DFT results

Within DFT (PBEsol), ordered Zr₀.₅Ti₀.₅NiGe (space group P-4m2) is found to have an elastic-constant Debye temperature TD of 464.8 K.